Q: What does r²SCAN give for Zn2EuBaO2Se2 (space group #156)?
A: The formation enthalpy is -1.98 eV atom⁻¹.